When Fe4Pt4Ni(110) [I4/mmm] (slab thickness = 11.4 Å) is calculated with HSE, the calculated band gap is 0.0 eV. When a (010) film of Y2GeAs (about 11 Å thick (on the ordered crystal's own axes)) is calculated with r²SCAN, the calculated band gap is 0.0 eV. When a two-dimensional structure of BiNO4 [Aem2] (1 ML) is calculated with rVV10, the calculated band gap is 2.7 eV. When Al2PAs [Pca21] is calculated with HSE, the calculated band gap is 1.3 eV.